DFT results

With PBEsol, we obtain for the (10-10) surface of TaW2 in #164 (7.9 Å thick film) an E_vac − E_F of 4.37 eV.